Simulation summary

[ωB97M-V//ωB97X-D3(BJ)] gas-phase dissociation TaF4(NHtBu)⁺ → TaF4 + NHtBu⁺ (rearranged) (remark: not checked against measurements; the ion is at best metastable): dissociation energy at 0 K = -0.16 eV
[rev-vdW-DF2//r²SCAN+rVV10] Cu(100) with 8.9 F per nm² on its terrace, etch step *CuF + *F → CuF2(g) (the Cu is an adatom, and takes F from the terrace), 1.01 nm² cell (remark: not checked against measurements; the saddle may be that of another motion): activation barrier = 0.00 eV, reverse barrier (from the adsorbed products) = 0.66 eV
[optB88-vdW//rev-vdW-DF2] SiH3F(ads) on W(110) (remark: the same calculation in rev-vdW-DF2 missed its lab check): adsorption energy (negative if bound) = -2.49 eV, formation energy (against HF(g), SiH4(g) and H2(g)) = -3.65 eV
[harmonic transition-state theory on rev-vdW-DF2] TaI3(ads) → TaI2(ads) + I(ads) on Si-terminated TaSi2(10-12) (remark: this method missed its lab check on barriers; the surface itself rearranges): log10 of the forward rate constant in s⁻¹ (200 °C) = 11.0, log10 of the forward rate constant in s⁻¹ (300 °C) = 11.3, log10 of the forward rate constant in s⁻¹ (400 °C) = 11.5, log10 of the backward rate constant in s⁻¹ (300 °C, per site at unit coverages) = 9.7
[HSE] CuAu-I Ga0.5Al0.5As, carbon-on-aluminum substitution, atomically ordered alloy, each species in equilibrium with its pure elemental phase (remark: not checked against measurements): formation energy with Fermi level in mid gap = 5.24 eV, most stable charge with Fermi level in mid gap = 1 e, formation energy with Fermi level at valence band top (charge +1) = 4.32 eV, formation energy with Fermi level at valence band top (charge 0) = 5.70 eV, formation energy with Fermi level at valence band top (charge -1) = 7.19 eV
[r²SCAN] vacancy-compensated Ga-doped Pca2₁ ZrO2, Ga on 6.25% of cation sites and vacancies on 1.56% of O sites, coherently strained (001) film, -1% biaxial, disorder represented by one Zr30Ga2O63 quasirandom cell, single ferroelectric domain, 1-axis long, 3-axis parallel to the fluorite-referenced polarization (remark: not checked against measurements): piezoelectric constant e33 = -0.73 C/m², piezoelectric constant e31 = -0.91 C/m², piezoelectric constant e32 = -1.93 C/m², piezoelectric constant e15 = -0.11 C/m², piezoelectric constant e24 = 1.04 C/m²
[r²SCAN+rVV10] Ge(100)-(2×1) with SH-Ge-Ge-H dimers, all oriented the same way along the row, reaction S-H* + SiMe3(NMe2) → S-SiMe3* + HNMe2 (first ligand exchange), A = 1.28 nm² per surface cell (remark: the saddle covers only part of the step): zero-point correction to the activation barrier (from an intermediate) = 0.03 eV, zero-point correction to the transition-state energy (relative to the separated reactants) = 0.12 eV
[r²SCAN] amorphous InGaZnO4 of low density (5.24 g/cm³), Zn atom (with a share of the trapped electrons; neighbours O at 1.94 and 2.07 Å; nearest metal Ga at 2.51 Å; 1.57 Å from the defect) at an O vacancy (charge 0; the missing O was bonded to 1 In, 1 Ga and 1 Zn; nearest metals Zn at 1.6 Å, Ga at 1.8 Å, In at 2.5 Å, Zn at 2.6 Å and In at 3.1 Å) (remark: not checked against measurements; a learned potential made the glass; with the core hole its sign may differ): initial-state Zn 1s binding-energy shift (relative to its element's mean in the defect-free film) = 0.97 eV, initial-state Zn 1s binding-energy shift (relative to the same atom without the defect) = 0.46 eV